{"compound": "RbBa4B3N6", "space_group": "Im-3m", "system": "gap: G0W0", "method": "the Bethe-Salpeter equation (on r2SCAN's bands, from G0W0's gap)", "calculated lowest dipole-allowed excitonic transition energy (using the G_0W_0 gap) [eV]": 3.79}
{"compound": "double perovskite Cs2NaInBr6", "method": "the Bethe-Salpeter equation (on r2SCAN's bands, from G0W0's gap)", "calculated lowest dipole-allowed excitonic transition energy (using the G_0W_0 gap) [eV]": 4.25}
{"compound": "SrSiHF7", "space_group": "P1", "system": "gap: G0W0", "method": "the Bethe-Salpeter equation (on r2SCAN's bands, from G0W0's gap)", "calculated lowest dipole-allowed excitonic transition energy (using the G_0W_0 gap) [eV]": 11.02}
{"compound": "Rb2SeCl6", "space_group": "Fm-3m", "method": "the Bethe-Salpeter equation (on r2SCAN's bands, from G0W0's gap)", "calculated lowest dipole-allowed excitonic transition energy (using the G_0W_0 gap) [eV]": 3.73}
{"compound": "Cs3PO2S2", "space_group": "Pnma", "system": "gap: G0W0", "method": "the Bethe-Salpeter equation (on r2SCAN's bands, from G0W0's gap)", "calculated lowest dipole-allowed excitonic transition energy (using the G_0W_0 gap) [eV]": 4.54}
{"compound": "HB4O5F3", "space_group": "Pc", "method": "the Bethe-Salpeter equation (on r2SCAN's bands, from G0W0's gap)", "calculated lowest dipole-allowed excitonic transition energy (using the G_0W_0 gap) [eV]": 10.42}
{"compound": "KP2N3F2", "space_group": "P31m", "system": "gap: G0W0", "method": "the Bethe-Salpeter equation (on r2SCAN's bands, from G0W0's gap)", "calculated lowest dipole-allowed excitonic transition energy (using the G_0W_0 gap) [eV]": 7.35}
{"compound": "CdTi(BO3)2", "space_group": "P-31c", "system": "gap: G0W0", "method": "the Bethe-Salpeter equation (on r2SCAN's bands, from G0W0's gap)", "calculated lowest dipole-allowed excitonic transition energy (using the G_0W_0 gap) [eV]": 4.27}
{"compound": "P2O3S2", "space_group": "C2", "system": "gap: G0W0", "method": "the Bethe-Salpeter equation (on r2SCAN's bands, from G0W0's gap)", "calculated lowest dipole-allowed excitonic transition energy (using the G_0W_0 gap) [eV]": 5.85}
{"compound": "Rb2SBr6", "space_group": "Fm-3m", "system": "gap: G0W0", "method": "the Bethe-Salpeter equation (on r2SCAN's bands, from G0W0's gap)", "calculated lowest dipole-allowed excitonic transition energy (using the G_0W_0 gap) [eV]": 2.41}
{"compound": "metaboric acid", "space_group": "P2_12_12_1", "system": "gap: G0W0", "method": "the Bethe-Salpeter equation (on r2SCAN's bands, from G0W0's gap)", "calculated lowest dipole-allowed excitonic transition energy (using the G_0W_0 gap) [eV]": 10.11}
{"compound": "sodalite-type tetracalcium trialuminate", "system": "gap: G0W0", "method": "the Bethe-Salpeter equation (on r2SCAN's bands, from G0W0's gap)", "calculated lowest dipole-allowed excitonic transition energy (using the G_0W_0 gap) [eV]": 5.60}
{"compound": "beryllium hydroxide", "space_group": "P-3m1", "system": "gap: G0W0", "method": "the Bethe-Salpeter equation (on r2SCAN's bands, from G0W0's gap)", "calculated lowest dipole-allowed excitonic transition energy (using the G_0W_0 gap) [eV]": 7.52}
{"compound": "platinum tetrafluoride", "space_group": "Fdd2", "method": "the Bethe-Salpeter equation (on r2SCAN's bands, from G0W0's gap)", "calculated lowest dipole-allowed excitonic transition energy (using the G_0W_0 gap) [eV]": 2.33}
{"compound": "Zn(BrO3)2", "space_group": "P3", "system": "gap: G0W0", "method": "the Bethe-Salpeter equation (on r2SCAN's bands, from G0W0's gap)", "calculated lowest dipole-allowed excitonic transition energy (using the G_0W_0 gap) [eV]": 5.33}
{"compound": "In2Al2Si3O10", "space_group": "Fdd2", "system": "gap: G0W0", "method": "the Bethe-Salpeter equation (on r2SCAN's bands, from G0W0's gap)", "calculated lowest dipole-allowed excitonic transition energy (using the G_0W_0 gap) [eV]": 4.88}
{"compound": "cesium persulfate", "space_group": "C2/m", "system": "gap: G0W0", "method": "the Bethe-Salpeter equation (on r2SCAN's bands, from G0W0's gap)", "calculated lowest dipole-allowed excitonic transition energy (using the G_0W_0 gap) [eV]": 6.69}
{"compound": "CsLiS", "space_group": "P4/nmm", "system": "gap: G0W0", "method": "the Bethe-Salpeter equation (on r2SCAN's bands, from G0W0's gap)", "calculated lowest dipole-allowed excitonic transition energy (using the G_0W_0 gap) [eV]": 3.98}
{"compound": "CdB21N21", "space_group": "P-6", "system": "gap: G0W0", "method": "the Bethe-Salpeter equation (on r2SCAN's bands, from G0W0's gap)", "calculated lowest dipole-allowed excitonic transition energy (using the G_0W_0 gap) [eV]": 4.93}
{"compound": "K3Si3B2O10Cl", "space_group": "P1", "system": "gap: G0W0", "method": "the Bethe-Salpeter equation (on r2SCAN's bands, from G0W0's gap)", "calculated lowest dipole-allowed excitonic transition energy (using the G_0W_0 gap) [eV]": 7.68}
{"compound": "RbGe3TaO9", "space_group": "P-6c2", "system": "gap: G0W0", "method": "the Bethe-Salpeter equation (on r2SCAN's bands, from G0W0's gap)", "calculated lowest dipole-allowed excitonic transition energy (using the G_0W_0 gap) [eV]": 5.39}
{"compound": "monoclinic LiYO2", "method": "the Bethe-Salpeter equation (on r2SCAN's bands, from G0W0's gap)", "calculated lowest dipole-allowed excitonic transition energy (using the G_0W_0 gap) [eV]": 6.14}
{"compound": "KH4ClF4", "space_group": "I41/a", "method": "the Bethe-Salpeter equation (on r2SCAN's bands, from G0W0's gap)", "calculated lowest dipole-allowed excitonic transition energy (using the G_0W_0 gap) [eV]": 8.38}
{"compound": "CsKLi12S7", "space_group": "P-6", "system": "gap: G0W0", "method": "the Bethe-Salpeter equation (on r2SCAN's bands, from G0W0's gap)", "calculated lowest dipole-allowed excitonic transition energy (using the G_0W_0 gap) [eV]": 5.49}
{"compound": "Sb2S3", "space_group": "Fdd2", "system": "gap: G0W0", "method": "the Bethe-Salpeter equation (on r2SCAN's bands, from G0W0's gap)", "calculated lowest dipole-allowed excitonic transition energy (using the G_0W_0 gap) [eV]": 2.92}